Calculated properties

When the (11-20) surface of In2GaSbAs2 in P3m1 (6.6 Å film) is calculated with PBE, the ionization potential (IP) is 4.82 eV. When the (0001) surface of β-silicon nitride (film thickness 7.3 Å) is calculated with revPBE+D3, the ionization potential (IP) is 5.65 eV. When the (001) surface of PbGeO3 in C2/m (6.7 Å film) is calculated with HSE06@PBE, the ionization potential (IP) is 6.73 eV. We ran WC on the (11-20) surface of yttrium orthoaluminate (YAlO3) in R-3c (film thickness 10.6 Å) and found that its ionization potential (IP) is 6.43 eV. When the (10-10) surface of hexagonal-diamond germanium (6.9 Å thick hydrogen-passivated film) is calculated with PBE, the ionization potential (IP) is 4.45 eV. We ran PBE+D3(BJ) on the (100) surface of rutile GeO2 in P42/mnm (8.9 Å film) and found that its ionization potential (IP) is 8.36 eV. When a sheet of SnS2 is calculated with PBE, the ionization potential (IP) is 6.82 eV. When the (10-10) surface of ordered Si0.5Ge0.5 in P63mc (13.6 Å thick hydrogen-passivated film) is calculated with PBEsol, the ionization potential (IP) is 4.33 eV. We ran PBEsol on the (0001) surface of low quartz (silica) (film thickness 9.1 Å) and found that its ionization potential (IP) is 8.39 eV. Experiment gives SiO2 (amorphous) an ionisation energy of 9.4 eV. When the (10-10) surface of Sc2InN3 in P-3m1 (film thickness 11.1 Å) is calculated with HSE06+D3(BJ)-ATM, the ionization potential (IP) is 4.00 eV. We ran PBEsol on the (010) surface of Ti2N2O in Cmc21 (film thickness 6.0 Å) and found that its ionization potential (IP) is 4.83 eV. We ran MS2 on the (001) surface of scheelite-type lead tungstate (film thickness 6.0 Å) and found that its ionization potential (IP) is 6.16 eV.